Simulation summary

| crystal | space group | functional | remark | result |
|---|---|---|---|---|
| Zr3Te2Se | R32, no. 155 | GGA-PBEsol | - | Voigt–Reuss–Hill shear modulus 66.58 GPa; VRH Young's modulus 166.6 GPa; maximum zone-centre phonon frequency ω_max of the modelled cell 237.0 cm⁻¹; formation energy referenced to the P-6m2 phases of ZrTe and ZrSe 43.23 meV per atom; polycrystalline Poisson's ratio ν (Hill average) 0.251; vL (polycrystal) 5.128 km s⁻¹ |
| Eu4Zn7CuGa8 | I-42m | PET-OMat-S (machine-learned potential) | not the ground state | Voigt–Reuss–Hill shear modulus 24.26 GPa; VRH Young's modulus 63.57 GPa; maximum zone-centre phonon frequency ω_max of the modelled cell 222.5 cm⁻¹; formation energy referenced to the P4/nmm phases of EuCu2Ga2 and EuZn2Ga2 5.881 meV per atom; polycrystalline Poisson's ratio ν (Hill average) 0.310; vL (polycrystal) 3.530 km s⁻¹ |
| ordered CsMg0.5Cd0.5Sb | P-4m2, no. 115 | GGA-PBEsol | - | Voigt–Reuss–Hill shear modulus 11.35 GPa; VRH Young's modulus 28.46 GPa; elastic tensor component C11 46.30 GPa; elastic tensor component C12 6.81 GPa; elastic tensor component C13 11.46 GPa; elastic tensor component C33 25.73 GPa |
| ordered Zr0.5Ti1.5CSe | P3m1, no. 156 | GGA-PBEsol | - | Voigt–Reuss–Hill shear modulus 125.1 GPa; VRH Young's modulus 302.2 GPa; elastic tensor component C11 312.5 GPa; elastic tensor component C12 85.90 GPa; elastic tensor component C13 107.0 GPa |
| SrCa4MgO6 | C2/m | rigid-ion Morse (force field) | - | Voigt–Reuss–Hill shear modulus 61.88 GPa; VRH Young's modulus 156.9 GPa; maximum zone-centre phonon frequency ω_max of the modelled cell 568.0 cm⁻¹; formation energy referenced to the C2/m phases of SrCa5O6 and SrMg5O6 25.65 meV per atom; polycrystalline Poisson's ratio ν (Hill average) 0.268; vL (polycrystal) 7.194 km s⁻¹ |
| La2CSe | R-3m, no. 166 | PET-OMat-S (machine-learned potential) | - | Voigt–Reuss–Hill shear modulus 43.43 GPa; VRH Young's modulus 109.4 GPa; polycrystalline Poisson's ratio ν (Hill average) 0.260; vL (polycrystal) 4.650 km s⁻¹; transverse sound velocity vt of the polycrystalline aggregate 2.650 km s⁻¹; Debye temperature from elastic wave velocities 300.9 K |
| Li2CdSiTe2Se2 | C2, no. 5 | HSE | - | Voigt–Reuss–Hill shear modulus 15.01 GPa; VRH Young's modulus 39.13 GPa; formation energy referenced to the I-42m phases of Li2CdSiSe4 and Li2CdSiTe4 5.946 meV per atom; polycrystalline Poisson's ratio ν (Hill average) 0.304; vL (polycrystal) 3.491 km s⁻¹; transverse sound velocity vt of the polycrystalline aggregate 1.853 km s⁻¹ |
| LaCe3Co2Ni2N2 | Fmmm, no. 69 | SevenNet-l3i5 (machine-learned potential) | - | Voigt–Reuss–Hill shear modulus 30.14 GPa; VRH Young's modulus 82.67 GPa; maximum zone-centre phonon frequency ω_max of the modelled cell 609.6 cm⁻¹; formation energy referenced to the P4/mmm phases of La2CoNiN and Ce2CoNiN 8.542 meV per atom; polycrystalline Poisson's ratio ν (Hill average) 0.372; vL (polycrystal) 4.384 km s⁻¹ |
| ordered CuSe0.5Te0.5 | I-42d, no. 122 | PET-MAD-S 1.6 (machine-learned potential) | - | Voigt–Reuss–Hill shear modulus 12.94 GPa; VRH Young's modulus 36.62 GPa; elastic tensor component C11 82.37 GPa; elastic tensor component C12 67.52 GPa; elastic tensor component C13 65.68 GPa; elastic tensor component C33 85.78 GPa |
| YMnFeSi2 | I-4m2, no. 119 | PET-OMat-S (machine-learned potential) | - | Voigt–Reuss–Hill shear modulus 66.74 GPa; VRH Young's modulus 170.1 GPa; elastic tensor component C11 197.1 GPa; elastic tensor component C12 87.67 GPa; elastic tensor component C13 93.75 GPa; elastic tensor component C33 186.6 GPa |
| RbNa2As | Pmmn, no. 59 | r²SCAN | - | Voigt–Reuss–Hill shear modulus 8.92 GPa; VRH Young's modulus 22.48 GPa; maximum zone-centre phonon frequency ω_max of the modelled cell 214.0 cm⁻¹; polycrystalline Poisson's ratio ν (Hill average) 0.260; vL (polycrystal) 3.195 km s⁻¹; transverse sound velocity vt of the polycrystalline aggregate 1.819 km s⁻¹ |
| wolframite InTaO4 | P2/c | r²SCAN | - | Voigt–Reuss–Hill shear modulus 76.27 GPa; VRH Young's modulus 201.8 GPa; polycrystalline Poisson's ratio ν (Hill average) 0.323; vL (polycrystal) 5.969 km s⁻¹; transverse sound velocity vt of the polycrystalline aggregate 3.052 km s⁻¹; Debye temperature from elastic wave velocities 442.6 K |
| ordered ZrSe0.25S0.75 | C2, no. 5 | SevenNet-0+D3(BJ) (machine-learned potential) | - | Voigt–Reuss–Hill shear modulus 49.65 GPa; VRH Young's modulus 132.9 GPa; maximum zone-centre phonon frequency ω_max of the modelled cell 319.2 cm⁻¹; formation energy referenced to the I41md phases of ZrS and ZrSe 6.541 meV per atom; polycrystalline Poisson's ratio ν (Hill average) 0.338; vL (polycrystal) 5.741 km s⁻¹ |
| LaYSb | P4/nmm, no. 129 | SevenNet-l3i5 (machine-learned potential) | - | Voigt–Reuss–Hill shear modulus 16.46 GPa; VRH Young's modulus 45.18 GPa; elastic tensor component C11 72.53 GPa; elastic tensor component C12 54.71 GPa; elastic tensor component C13 43.09 GPa; elastic tensor component C33 109.4 GPa |
| Zn2HfSiO6 | R3, no. 146 | MACE-MPA-0 (machine-learned potential) | - | Voigt–Reuss–Hill shear modulus 99.50 GPa; VRH Young's modulus 257.0 GPa; maximum zone-centre phonon frequency ω_max of the modelled cell 758.6 cm⁻¹; polycrystalline Poisson's ratio ν (Hill average) 0.291; vL (polycrystal) 6.940 km s⁻¹; transverse sound velocity vt of the polycrystalline aggregate 3.766 km s⁻¹ |
| MgCo2AsP | Fmm2 | MACE-MPA-0 (machine-learned potential) | - | Voigt–Reuss–Hill shear modulus 25.43 GPa; VRH Young's modulus 71.31 GPa; formation energy referenced to the I4/mmm phases of MgCo2P2 and MgCo2As2 10.82 meV per atom; polycrystalline Poisson's ratio ν (Hill average) 0.402; vL (polycrystal) 5.125 km s⁻¹; transverse sound velocity vt of the polycrystalline aggregate 2.073 km s⁻¹ |